We ran RPBE on r²SCAN+rVV10 geometries on one Ag atom on free-standing monolayer 1T-PtS2 with one S vacancy in the upper face (remark: the same calculation in r2SCAN+rVV10 missed its lab check) and found that its E$_b$ at the lowest-energy site, relative to the free atom (positive = bound) is 1.50 eV, its E$_{TS}$ − E$_{free}$ atom for penetration through the sheet is 1.25 eV, its energy change from an adatom on the pristine sheet to the most stable site is -0.98 eV and its transition-state energy for passing through the sheet, relative to an adatom on the pristine sheet is 1.78 eV.
When LiCu2Si in Fm-3m is calculated with r²SCAN + Boltzmann transport with electron-phonon scattering (remark: this method missed its lab check), the phonon-limited electrical resistivity at 295 K is 5.31 μΩ cm and the carrier mean free path of the electrons at 295 K, as the ρλ product over the electron-phonon resistivity is 17.2 nm.
We ran DFT-r2SCAN on an O atom (bonded to 2 In and 1 Zn at 1.95 to 2.13 Å) in amorphous InGaZnO4 (cooled at 270 K/ps) (defect-free, quenched sample 5) (remark: such values missed their lab check; a learned potential made the glass) and found that its ¹⁷O QCC (C_Q) is 5.26 MHz and its electric field gradient asymmetry parameter is 0.30.
When H2 adsorbed on a full inhibitor layer of HCOOH (bound by HCOOH + OH* → CHO2* + H2O; 4.1 per nm²) on amorphous SiO$_2$ surface bearing 4.1 OH groups per nm² (1.45 nm² slab cell, gas phase at 10 Pa) is calculated with transition-state theory on r²SCAN+rVV10 (remark: this method missed its lab check on layers' densities and losses; one patch of a glass that a learned potential made; the slab has a lower form), the lg θ$_{eq}$ for molecular adsorption at 250 °C, with no reactions considered is -7.7.